* RuTaO4 [I41md]: DFT-PBEsol (remark: doubtful) bulk modulus K 262 GPa
* Sr2ZnS2F2 [P-4m2]: DFT-PBEsol bulk modulus K 65 GPa
* HfZrZn2 [P4mm]: PET-OMAD-S (machine-learned potential) bulk modulus K 96 GPa
* Zn3CdBi2P2N8 [P1]: PET-MAD-S 1.6 (machine-learned potential) bulk modulus K 137 GPa
* GaInF4 [C2/c]: DFT-PBEsol bulk modulus K 38 GPa
* Zr4C2SbP [P-6m2]: PET-OMat-S (machine-learned potential) bulk modulus K 147 GPa
* Mg2PdO4 [Cmmm]: DFT-PBEsol bulk modulus K 117 GPa
* ZnScGaSeS2Te [P1]: MACE-MPA-0+D3(BJ) (machine-learned potential) bulk modulus K 36 GPa